Simulation summary

hexagonal Ta2Zr2VN5 in P-6m2, no. 187 by SCAN (remark: doubtful: it includes the strain energy of another functional's geometry) → enthalpy of formation -1.3 eV atom⁻¹
rhombohedral In3Se2SF3 in R32, no. 155 by DFT (PBEsol) → frequency of the lowest Γ-point optical mode (negative values denote imaginary frequencies) -125.5 1/cm
hexagonal SrLiSb in P-6m2, no. 187 by optB88-vdW → me* 0.55 m_e
CoPt3Al4 in R3, at 4.5 GPa by r2SCAN+rVV10 → volume per atom 14 A^3/atom